Simulation summary

When AuAgPdSn (P3m1) is calculated with GGA-PBEsol, the atomic volume is 20.3 Å^3/atom.